When C10H18P2Sn in C2/c is calculated with HSE06, the calculated bandgap is 3.1 eV.
We ran r²SCAN+U+rVV10 on tetragonal Cl₆Tl₂W in No. 139 and found that its hole eff. mass (ab plane) is 1.8 m_e and its effective mass of holes in the c direction is 14 m_e.
We ran r2SCAN on orthorhombic Al₆Cu₆Sr in No. 71 and found that its ε″ (interband, 0.5 eV) is 85, its ε″ (interband, 0.75 eV) is 48, its ε″ (interband, 1 eV) is 36, its ε″ (interband, 1.25 eV) is 34, its ε″ (interband, 1.5 eV) is 27 and its ε″ (interband, 2 eV) is 19.
We ran r2SCAN on trigonal AlHgIO₆ in No. 163 and found that its formation energy is -1.2 eV/atom.